First-principles data

BaAl4 in I4/mmm, at 4 GPa / PBEsol / lowest optical phonon frequency at Γ (imaginary shown as negative) 87.24 cm-1
Cd2 Hg1 Mg2 Te6 Zn1 in P1, No. 1 / r²SCAN / E_form -0.7 eV per atom